{"formula": "decomposition of surface-bound SiH3OC(CH3)(CHC(CH3)(O)) to adsorbed acetylacetonate and adsorbed SiH3 on ruthenium (10-11)", "case": "acac: acetylacetonate", "xc": "r2SCAN+rVV10//rev-vdW-DF2", "remark": "the same calculation in rev-vdW-DF2 missed its lab check; a lower, chelated state may have been missed; the path may rise further; it probably has a faster way to split; only an estimate, as no saddle converged", "transition-state energy relative to the adsorbed reactant [eV]": 0.07}